Calculated properties

1. Ba3ScMo2O9 [Cm, #8]: HSE06 calculated E_gap 1.4 eV
2. CaLa2Te3 [Immm, #71]: HSE06 calculated E_gap 0.0 eV
3. Pb7TeO13 [R3m, #160]: HSE06 calculated E_gap 2.1 eV
4. Sr2Pd9Sn4 [P-3m1, #164]: r2SCAN calculated E_gap 0.0 eV
5. Cs2GdTmS4 [P-3m1, #164]: HSE06 (remark: 4f levels left out) calculated E_gap 3.1 eV
6. MgAgGa3 [P21/m, #11]: r2SCAN calculated E_gap 0.0 eV
7. YbInI4 [P2/m]: HSE06 calculated E_gap 0.0 eV
8. Ca2Ni3PtP4 [P-4m2, #115]: HSE06 calculated E_gap 0.0 eV
9. ZnHf3N2 [P63/mmc, #194]: HSE06 calculated E_gap 0.0 eV
10. Mn2SnS6 [C2/m, #12]: r²SCAN+rVV10 calculated E_gap 0.8 eV
11. Sc6Te3Se2S [C2/m, #12]: r2SCAN calculated E_gap 0.0 eV
12. La2MgNi3Sn4 [P-4m2]: r2SCAN calculated E_gap 0.0 eV